Calculated properties

r2SCAN on r2SCAN+rVV10 geometries gives a C atom (bonded to 3 H and Si; one of 5 alike) of intact adsorbed SiMe3(NHSiMe3) on fluorinated (001)-oriented m-HfO₂ slab with 7.6 bridge-bonded F atoms per nm² (surface coverage 0.95 nm⁻²) (remark: one of several forms of this termination; the surface is metastable, as it has a lower form) an atoms-in-molecules (AIM) charge on C in the ground state of -0.73 e, a net Bader charge of the core-ionized carbon atom, core-hole charge included of -1.37 e, an adsorbate's uptake of Bader electrons in response to core ionisation (overstates the charge transfer) of 0.07 and an initial-state C 1s CLS range over like atoms (max − min) of 0.45 eV.